DFT results

| formula | symmetry | case | theory | result |
|---|---|---|---|---|
| Rb3LuF6 | C2/m | Cl substituting for F (3-fold site), 1 in 18 | r2SCAN+D3(BJ)-ATM | substitution energy 1.77 eV |
| Pb4SeTe3 | Pm | Se(Te) (q = 0) (site 2 of 3), 32-atom host supercell | hybrid DFT (HSE06) | mean outward shift of the defect site's first shell of neighbours -0.086 Å; largest shift of a host atom 0.147 Å |
| CaLaPd4Ga2(11-20) | P-6m2 | 8.7 Å thick layer | DFT (r2SCAN) | surface energy 1.12 J/m² |
| SbSeCl | C2/m | nanosheet, 1L nanosheet | r2SCAN+D3(BJ) | electron affinity 4.77 eV |
| Nb2NiSi2 | Immm | V(Nb) (q = 0), 35-atom supercell, elemental reference states | DFT (r2SCAN) | defect formation energy 3.77 eV |
| Sr2SnO4 | P42/ncm | Ba substituting for Sr, 1 in 8 | hybrid DFT (HSE06) | substitution energy 0.26 eV |
| La3Pd6Zn2Al(10-10) | P-3m1 | 4.9 Å thick layer | PET-OMAD-S (machine-learned potential) | surface energy 0.99 J/m² |
| PdNiCuIn2 | P3m1 | neutral Ni vacancy, 30-atom cell | DFT (r2SCAN) | mean outward shift of the defect site's first shell of neighbours -0.028 Å; largest shift of a host atom 0.165 Å |